Simulation summary

| formula | space group | functional | shear modulus [GPa] | Young's modulus [GPa] | Poisson ratio | density [g/cm³] | hydrostatic bulk modulus [GPa] | universal anisotropy index |
|---|---|---|---|---|---|---|---|---|
| Ca2Zn3Sn6 | Cmcm, No. 63 | r²SCAN | 26.0 | 66.6 | 0.28 | 6.07 | 51.0 | 0.32 |